Simulation summary

[PBEsol] ordered ZrVAl0.75Ga0.25 [Amm2]: bulk modulus = 134 GPa